Computed values

zircon-type HfSiO<sub>4</sub>, V<sub>Si</sub>-Ti<sub>Hf</sub> complex, charge -1, spin 1/2, about C2v symmetry, nucleus: Hf with 8 O at 2.10 to 2.26 Å, 4.78 Å from the atom with the most spin, mean of 2 alike
functional: DD-PBE0 on HSE06 geometries
Voronoi spin population of the atom: -0.001 electrons